First-principles data

Formula	Symmetry	Functional	Average volume per atom [Å³/atom]
HgGa3Te2	P3m1	r2SCAN+rVV10	28.6